Computed values

DFT-PBEsol predicts that intermetallic Ta3Rh (space group No. 223) has an incompressibility of 242 GPa.
r2SCAN+rVV10 predicts that intermetallic PdAu3 (space group No. 139) has an incompressibility of 173 GPa.